Simulation summary

compound, symmetry, case, functional, remark, net magnetic moment [μB per atom]
rhombohedral Y₄Cr₆Pt₇, R-3m, -, DFT (PBE), -, 0.00
AgFeMnO4, Imma, -, DFT (PBEsol), not the ground state, 1.01
Ruddlesden-Popper La₂CoO₄, I4/mmm, under uniaxial strain of -2% in the [100] direction, DFT (PBE), doubtful, 0.30
orthorhombic iron(III) niobate, Cmmm, -, DFT (PBE), not the ground state, 0.82